First-principles data

DFT-LDA gives a Ge atom occupying a P lattice site in orthorhombic Al₃PAs₂ in Imm2 (site fraction 1/5) a substitutional energy of 2.21 eV.
r2SCAN meta-GGA predicts that Mo substituting for V in LuVS4 in I41/amd (1 in 6) (remark: doubtful: it includes the strain energy of another functional's geometry) has a substitutional energy of 1.55 eV.
DFT (PBEsol) predicts that a Mg atom occupying a Li lattice site in Nowotny–Juza LiZnP (site fraction 1/16) has a substitutional energy of 1.72 eV.
MACE-MPA-0 (machine-learned potential) predicts that a Mg atom occupying a Tl lattice site in tetragonal TlInTe₂ (site fraction 1/8) has a substitutional energy of -0.02 eV.